DFT results

* GaP3O9 (P21/c), (100) surface, ending in 2 O over Ga, from the bulk band edges: HSE06 hybrid DFT EA 1.98 eV